Within r²SCAN, the 119Sn Mössbauer spectrum of Ti3NbSn2C2 (space group P3m1) is found to have a site-averaged isomer shift δIS (CaSnO3 or SnO2 reference) of 2.01 mm/s. Within r²SCAN, the 119Sn Mössbauer spectrum of La2Rh4AuSn3 (space group P-4m2) is found to have a site-averaged isomer shift δIS (CaSnO3 or SnO2 reference) of 1.72 mm/s. 119Sn Mössbauer spectroscopy of Ba2InSn3Zn4 (space group P-4m2) was studied in r²SCAN, where its site-averaged isomer shift δIS (CaSnO3 or SnO2 reference) equals 1.95 mm/s. Within r²SCAN, the 119Sn Mössbauer spectrum of SrInSn3 (space group Pnma) is found to have a site-averaged isomer shift δIS (CaSnO3 or SnO2 reference) of 2.47 mm/s. Within r²SCAN, 119Sn Mössbauer spectroscopy of PtSn3Y3 (space group C2/m) is found to have a site-averaged isomer shift δIS (CaSnO3 or SnO2 reference) of 1.79 mm/s. 119Sn Mössbauer spectroscopy of Cl12Sn5Sr (space group C2/m) was studied in r2SCAN+rVV10, where its site-averaged isomer shift δIS (CaSnO3 or SnO2 reference) equals 4.40 mm/s. 119Sn Mössbauer spectroscopy of Ag3Ca2Sn5 (space group Cmc21) was studied in r²SCAN, where its site-averaged isomer shift δIS (CaSnO3 or SnO2 reference) equals 2.37 mm/s. Within r²SCAN, the 119Sn Mössbauer spectrum of Ba2Au3ZnSn4 (space group P-4m2) is found to have a site-averaged isomer shift δIS (CaSnO3 or SnO2 reference) of 2.09 mm/s. Within r²SCAN, the 119Sn Mössbauer spectrum of V12NiSn3 (space group Pmmm) is found to have a site-averaged isomer shift δIS (CaSnO3 or SnO2 reference) of 1.47 mm/s. 119Sn Mössbauer spectroscopy of Au4Ca11Sn9 (space group Cmmm) was studied in r²SCAN, where its site-averaged isomer shift δIS (CaSnO3 or SnO2 reference) equals 2.13 mm/s. 119Sn Mössbauer spectroscopy of Ca3Sn4Te8 (space group C2/m) was studied in r2SCAN+rVV10, where its site-averaged isomer shift δIS (CaSnO3 or SnO2 reference) equals 3.16 mm/s. Within r²SCAN, 119Sn Mössbauer spectroscopy of Co4MgSn6 (space group I-42m) is found to have a site-averaged isomer shift δIS (CaSnO3 or SnO2 reference) of 1.92 mm/s.